DFT results

* rhombohedral ScInGaAlS6 [R3]: LAK (remark: doubtful: it includes the strain energy of another functional's geometry) energy of mixing ΔE_mix (reference states: In2GaAlS6 and Sc2GaAlS6, both in space group R3) -1.785 meV per atom